Computed values

r2SCAN+rVV10 run on KPb2AcCl8 in Pmmm, No. 47 finished: volume = 29.2 Å³ per atom